| Compound | Symmetry | System | Theory | Remark | Result |
|---|---|---|---|---|---|
| O vacancy holding two H in amorphous Ga-Zn oxide (Ga:Zn = 2:1) | - | mean over sites | HSE06 (relaxed in HSE06) | a learned potential made the glass; not checked against measurements | lowest Em for one H jump from metal to metal, charge 0 0.85 eV; lowest single-step barrier for H2 formation from two metal-bound H atoms in charge state 0 1.39 eV; lowest single-step barrier from two metal-bound H atoms to one metal-bound H and a hydroxyl in charge state 0 1.78 eV |
| neutral Cu atom interacting with a neutral Sb atom in vacuum | - | lowest electronic state found, relative to the separate atoms | scalar-relativistic Hartree-Fock | not checked against measurements | pair potential V(r) at r = 0.7 Å 685.9 eV; pair potential V(r) at r = 0.8 Å 422.7 eV; pair potential V(r) at r = 0.9 Å 267.6 eV; pair potential V(r) at r = 1 Å 166.4 eV; pair potential V(r) at r = 1.1 Å 103.1 eV; pair potential V(r) at r = 1.2 Å 64.97 eV |
| β-Si3N4 | P63/m | Al on Si's site next to C on Si's site, charge 0, spin 1/2, about C1 symmetry, nucleus: Si with 4 N at 1.72 to 1.74 Å, 1.72 Å from the atom with the most spin, the lower in isotropic coupling's size of 2 such | DFT-HSE06 | the isotropic part lacks core polarization | Si-29 contact hyperfine constant 29.8 MHz; ²⁹Si dipolar hyperfine coupling T (A∥ = a_iso + 2T) -0.78 MHz |
| 3-hexyne adsorbed on hydroxylated anatase TiO2(001), with 4.7 terminal OH per nm² | - | coverage 0.78 per nm², intact | r2SCAN+rVV10 | the real surface's reconstruction is left out | energy cost of deforming the surface to its adsorbed geometry 0.04 eV; deformation energy of the adsorbate 0.00 eV; interaction energy between the distorted adsorbate and distorted surface -0.78 eV; non-local van der Waals contribution to the adsorption energy -0.32 eV |